formula & space group & system & method & remark & photon energy of vertical emission on hole capture at charge -6, if radiative [eV] \\
\hline
monoclinic HfO2 & P2_1/c & Ir_Hf defect, N↑ − N↓ equivalent to 0 μB at q = -5 and 1 μB at q = -6, higher-lying local minimum at q = -5 & HISS & the same atoms are lower as another defect; an unsure charge correction; the host also self-traps holes; such values missed their lab check & 4.83 \\